Computed values

crystal & case & theory & result \\
\hline
isolated neutral Cs–Bi atom pair & most stable electronic state found within the spin-unrestricted approach & scalar-relativistic r²SCAN & expectation value of S² at a separation of 2.6 Å 0.00; expectation value of S² at a separation of 2.8 Å 2.01; expectation value of S² at a separation of 3 Å 2.01 \\
an isolated pair of neutral O and Bi atoms & lowest electronic state found, spin-unrestricted & scalar-relativistic r²SCAN & expectation value of S² at a separation of 1.1 Å 0.75; expectation value of S² at a separation of 1.2 Å 0.75; expectation value of S² at a separation of 1.3 Å 0.75; expectation value of S² at a separation of 1.4 Å 0.75; expectation value of S² at a separation of 1.5 Å 0.75; expectation value of S² at a separation of 1.6 Å 0.75 \\
an isolated pair of neutral N and Ar atoms & lowest electronic state found, spin-unrestricted & scalar-relativistic r²SCAN & expectation value of S² at a separation of 0.8 Å 0.75; expectation value of S² at a separation of 0.9 Å 0.75; expectation value of S² at a separation of 1 Å 0.75; expectation value of S² at a separation of 1.1 Å 0.76; expectation value of S² at a separation of 1.2 Å 0.76; expectation value of S² at a separation of 1.3 Å 0.76 \\
an isolated pair of neutral N and Hf atoms & lowest electronic state found, spin-unrestricted & scalar-relativistic r²SCAN & expectation value of S² at a separation of 1.1 Å 0.75; expectation value of S² at a separation of 1.2 Å 0.75; expectation value of S² at a separation of 1.3 Å 0.75; expectation value of S² at a separation of 1.4 Å 0.75; expectation value of S² at a separation of 1.5 Å 0.76 \\
isolated neutral Br–Bi atom pair & most stable electronic state found within the spin-unrestricted approach & scalar-relativistic r²SCAN & expectation value of S² at a separation of 2.4 Å 2.01 \\
isolated neutral Ti–Zn atom pair & most stable electronic state found within the spin-unrestricted approach & scalar-relativistic r²SCAN & expectation value of S² at a separation of 0.2 Å 2.01; expectation value of S² at a separation of 0.25 Å 6.01; expectation value of S² at a separation of 0.3 Å 6.01; expectation value of S² at a separation of 0.35 Å 2.02; expectation value of S² at a separation of 0.4 Å 2.01; expectation value of S² at a separation of 0.45 Å 0.00 \\
isolated neutral Y–Rh atom pair & most stable electronic state found within the spin-unrestricted approach & scalar-relativistic r²SCAN & expectation value of S² at a separation of 0.7 Å 2.01; expectation value of S² at a separation of 0.8 Å 0.00; expectation value of S² at a separation of 0.9 Å 0.00; expectation value of S² at a separation of 1 Å 0.00; expectation value of S² at a separation of 1.1 Å 0.00; expectation value of S² at a separation of 1.2 Å 0.00 \\
isolated neutral Mn–Se atom pair & most stable electronic state found within the spin-unrestricted approach & scalar-relativistic r²SCAN & expectation value of S² at a separation of 0.25 Å 0.76; expectation value of S² at a separation of 0.3 Å 3.75; expectation value of S² at a separation of 0.35 Å 0.76; expectation value of S² at a separation of 0.4 Å 0.76; expectation value of S² at a separation of 0.45 Å 0.76; expectation value of S² at a separation of 0.5 Å 0.76 \\
isolated neutral Fe–Ge atom pair & most stable electronic state found within the spin-unrestricted approach & scalar-relativistic r²SCAN & expectation value of S² at a separation of 2 Å 3.02 \\
isolated neutral Zr–In atom pair & most stable electronic state found within the spin-unrestricted approach & scalar-relativistic r²SCAN & expectation value of S² at a separation of 1.3 Å 8.76; expectation value of S² at a separation of 1.4 Å 8.76; expectation value of S² at a separation of 1.5 Å 3.77; expectation value of S² at a separation of 1.6 Å 3.77; expectation value of S² at a separation of 1.8 Å 0.79; expectation value of S² at a separation of 2 Å 3.80 \\
isolated neutral S–Sn atom pair & most stable electronic state found within the spin-unrestricted approach & scalar-relativistic r²SCAN & expectation value of S² at a separation of 2 Å 0.00 \\
isolated neutral H–V atom pair & most stable electronic state found within the spin-unrestricted approach & scalar-relativistic r²SCAN & expectation value of S² at a separation of 0.05 Å 12; expectation value of S² at a separation of 0.07 Å 12; expectation value of S² at a separation of 0.1 Å 12; expectation value of S² at a separation of 0.125 Å 12; expectation value of S² at a separation of 0.15 Å 12; expectation value of S² at a separation of 0.2 Å 6.00 \\